Task: estimate the r²SCAN+rVV10 result for w-GaN:B with B at 8.33% of cation sites ((0001) film, 0% biaxial strain, one Ga44B4N48 SQS) (remark: not checked against measurements).
Answer: clamped static relative permittivity perpendicular to the c axis 9.74 and εzz (static, z ∥ c) at constant strain 10.92

Task: estimate the r²SCAN+rVV10 result for w-ZnO:Cd with Cd at 4.17% of cation sites (0 GPa, Zn46Cd2O48 quasirandom supercell, single configuration) (remark: not checked against measurements).
Answer: clamped static relative permittivity perpendicular to the c axis 8.88 and εzz (static, z ∥ c) at constant strain 9.69

Q: What does LDA give for w-Al0.67Sc0.33N:B with B at 8.33% of cation sites ((0001) film, -1% biaxial strain, one Al28Sc16B4N48 SQS) (remark: not checked against measurements)?
A: The clamped static relative permittivity perpendicular to the c axis is 10.51 and the εzz (static, z ∥ c) at constant strain is 18.33.

Task: estimate the GGA-PBEsol result for wurtzite AlN with Sr on 8.33% of the cation sites and Si on 8.33% of the cation sites (stress-free, one quasi-random Al40Sr4Si4N48 cell).
Answer: clamped static relative permittivity perpendicular to the c axis 9.32 and εzz (static, z ∥ c) at constant strain 11.45

Task: estimate the GGA-PBEsol result for w-ZnO:Mg with Mg at 33.3% of cation sites ((0001) film, +1% biaxial strain, one Zn32Mg16O48 SQS) (remark: not checked against measurements).
Answer: clamped static relative permittivity perpendicular to the c axis 8.14 and εzz (static, z ∥ c) at constant strain 9.35

Task: estimate the r²SCAN result for w-GaN:Sb with Sb at 25% of cation sites (0 GPa, Ga36Sb12N48 quasirandom supercell, single configuration) (remark: not checked against measurements).
Answer: clamped static relative permittivity perpendicular to the c axis 21.97 and εzz (static, z ∥ c) at constant strain 18.38

Q: What does r²SCAN+rVV10 give for Ce-doped wurtzite Zn0.67Mg0.33O with Ce on 4.17% of cation sites and charge-compensating vacancies on 4.17% of cation sites (0 GPa, Zn28Mg16Ce2O48 quasirandom supercell, single configuration) (remark: not checked against measurements)?
A: The clamped static relative permittivity perpendicular to the c axis is 8.06 and the εzz (static, z ∥ c) at constant strain is 11.63.

Q: What does r²SCAN give for w-GaN:Y with Y at 8.33% of cation sites ((0001) film, -3% biaxial strain, one Ga44Y4N48 SQS) (remark: not checked against measurements)?
A: The clamped static relative permittivity perpendicular to the c axis is 9.56 and the εzz (static, z ∥ c) at constant strain is 11.05.

Q: What does HSE give for wurtzite Al0.67Sc0.33N with P on 8.33% of the anion sites (stress-free, one quasi-random Al32Sc16P4N44 cell)?
A: The clamped static relative permittivity perpendicular to the c axis is 10.20 and the εzz (static, z ∥ c) at constant strain is 13.64.

Task: estimate the HSE result for wurtzite-structure GaN containing 12.5 at.% zinc and 12.5 at.% silicon relative to total cations (0 GPa, Ga36Zn6Si6N48 quasirandom supercell, single configuration) (remark: not checked against measurements).
Answer: clamped static relative permittivity perpendicular to the c axis 9.66 and εzz (static, z ∥ c) at constant strain 10.72

Q: What does HSE give for w-AlN:Yb with Yb at 33.3% of cation sites (0 GPa, Al32Yb16N48 quasirandom supercell, single configuration)?
A: The clamped static relative permittivity perpendicular to the c axis is 9.32 and the εzz (static, z ∥ c) at constant strain is 12.50.

Task: estimate the r²SCAN result for wurtzite AlN with Ca on 16.7% of the cation sites and Si on 16.7% of the cation sites ((0001) film at -3% biaxial strain, one quasi-random Al32Ca8Si8N48 cell) (remark: not checked against measurements).
Answer: clamped static relative permittivity perpendicular to the c axis 8.65 and εzz (static, z ∥ c) at constant strain 11.64

Q: What does GGA-PBEsol give for wurtzite AlN with Li on 8.33% of the cation sites and Ta on 8.33% of the cation sites (stress-free, one quasi-random Al40Li4Ta4N48 cell)?
A: The clamped static relative permittivity perpendicular to the c axis is 9.57 and the εzz (static, z ∥ c) at constant strain is 14.70.

Task: estimate the LDA result for w-GaN:In with In at 4.17% of cation sites (0 GPa, Ga46In2N48 quasirandom supercell, single configuration) (remark: not checked against measurements).
Answer: clamped static relative permittivity perpendicular to the c axis 9.86 and εzz (static, z ∥ c) at constant strain 10.87

Task: estimate the HSE result for w-GaN:Er with Er at 25% of cation sites (0 GPa, Ga36Er12N48 quasirandom supercell, single configuration) (remark: not checked against measurements).
Answer: clamped static relative permittivity perpendicular to the c axis 10.36 and εzz (static, z ∥ c) at constant strain 12.71

Q: What does GGA-PBEsol give for wurtzite-structure GaN containing 4.17 at.% strontium and 4.17 at.% silicon relative to total cations (0 GPa, Ga44Sr2Si2N48 quasirandom supercell, single configuration) (remark: not checked against measurements)?
A: The clamped static relative permittivity perpendicular to the c axis is 10.50 and the εzz (static, z ∥ c) at constant strain is 11.64.

Task: estimate the r²SCAN result for Ge-doped wurtzite AlN with Ge on 18.8% of cation sites and charge-compensating vacancies on 6.25% of cation sites (0 GPa, Al36Ge9N48 quasirandom supercell, single configuration).
Answer: clamped static relative permittivity perpendicular to the c axis 8.23 and εzz (static, z ∥ c) at constant strain 10.11

Q: What does r²SCAN give for wurtzite-structure GaN containing 16.7 at.% zinc and 16.7 at.% titanium relative to total cations ((0001) film, +2% biaxial strain, one Ga32Zn8Ti8N48 SQS) (remark: not checked against measurements)?
A: The clamped static relative permittivity perpendicular to the c axis is 12.14 and the εzz (static, z ∥ c) at constant strain is 14.04.

Q: What does r²SCAN+rVV10 give for wurtzite GaN with Mg on 8.33% of the cation sites and Hf on 8.33% of the cation sites ((0001) film at -2% biaxial strain, one quasi-random Ga40Mg4Hf4N48 cell) (remark: not checked against measurements)?
A: The clamped static relative permittivity perpendicular to the c axis is 9.44 and the εzz (static, z ∥ c) at constant strain is 11.25.

Q: What does LDA give for w-GaN:Sc with Sc at 33.3% of cation sites ((0001) film, -2% biaxial strain, one Ga32Sc16N48 SQS) (remark: not checked against measurements)?
A: The clamped static relative permittivity perpendicular to the c axis is 10.66 and the εzz (static, z ∥ c) at constant strain is 12.38.

Task: estimate the r²SCAN+rVV10 result for wurtzite AlN with Ca on 25% of the cation sites and Hf on 25% of the cation sites (stress-free, one quasi-random Al24Ca12Hf12N48 cell).
Answer: clamped static relative permittivity perpendicular to the c axis 10.41 and εzz (static, z ∥ c) at constant strain 14.22

Q: What does r²SCAN+rVV10 give for wurtzite-structure AlN containing 16.7 at.% gallium and 16.7 at.% gadolinium relative to total cations (0 GPa, Al32Ga8Gd8N48 quasirandom supercell, single configuration)?
A: The clamped static relative permittivity perpendicular to the c axis is 9.78 and the εzz (static, z ∥ c) at constant strain is 11.58.

Q: What does r²SCAN+rVV10 give for wurtzite-structure AlN containing 4.17 at.% calcium and 2.08 at.% tantalum relative to total cations (0 GPa, Al45Ca2TaN48 quasirandom supercell, single configuration)?
A: The clamped static relative permittivity perpendicular to the c axis is 8.16 and the εzz (static, z ∥ c) at constant strain is 9.81.

Task: estimate the r²SCAN result for wurtzite-structure GaN containing 4.17 at.% zinc and 4.17 at.% tin relative to total cations (0 GPa, Ga44Zn2Sn2N48 quasirandom supercell, single configuration) (remark: not checked against measurements).
Answer: clamped static relative permittivity perpendicular to the c axis 9.87 and εzz (static, z ∥ c) at constant strain 10.96